[ωB97X-D3(BJ)] gaseous VCl3(OtBu), name: (tert-butoxo)trichlorovanadium: minimum center–ligand bond length r(V–Cl) = 2.140 Å, center-to-ligand d_max(V–Cl) = 2.158 Å, V–O distance = 1.687 Å, smallest Cl–V–Cl bond angle = 105 degrees, maximum Cl-V-Cl angle = 110 degrees, smallest ∠(Cl–V–O) = 106 degrees